{"formula": "SrCoP", "sg": "P4/nmm", "xc": "r²SCAN+rVV10", "ε_2^inter(3 eV)": 4.7, "ε_2^inter(5 eV)": 5.4}
{"formula": "Ag2ZnAl3", "sg": "P4/mmm", "xc": "DFT-r2SCAN", "ε_2^inter(3 eV)": 11, "ε_2^inter(5 eV)": 2.3}